DFT results

Ba2IrO4 (#139), on the lattice of Sr2IrO4; BEEF-vdW; electronic DOS in a window of about ±0.2 eV centered on the Fermi energy: 0.513 states/eV per atom
As2Cu6La (#123); optB88-vdW; electronic DOS in a window of about ±0.2 eV centered on the Fermi energy: 0.341 states/eV per atom
Mg2Ni3Si Laves phase, -1% uniaxial strain along [0001]; TM; electronic DOS in a window of about ±0.2 eV centered on the Fermi energy: 0.384 states/eV per atom; strain energy per atom: 1.076 meV per atom; uniaxial stress (tension positive): -2.511 GPa
Ta2PdSb3 (P-4m2); DFT (PBEsol); electronic DOS in a window of about ±0.2 eV centered on the Fermi energy: 0.661 states/eV per atom; isotropic shear modulus μ (Hill approximation): 62.51 GPa; aggregate Young's modulus Y (VRH): 164.2 GPa; C11: 192.4 GPa; C12: 131.3 GPa; C13: 105.9 GPa
BrInTe (#12), on the lattice of RhTeBr; rMS-RPBEl; electronic DOS in a window of about ±0.2 eV centered on the Fermi energy: 0.125 states/eV per atom
Al4PtSn (#123); DFT (LDA); electronic DOS in a window of about ±0.2 eV centered on the Fermi energy: 0.262 states/eV per atom
1T-S2Ta, -2% uniaxial strain along [11-20]; HSE06+D3(BJ); electronic DOS in a window of about ±0.2 eV centered on the Fermi energy: 0.383 states/eV per atom; mean carrier speed at the Fermi energy: 6.824 10⁵ m/s
CaIn2Ir2 (#139), +1% uniaxial strain along [001]; vdW-DF-C09; electronic DOS in a window of about ±0.2 eV centered on the Fermi energy: 0.462 states/eV per atom; strain energy per atom: 0.490 meV per atom; uniaxial stress (tension positive): 0.820 GPa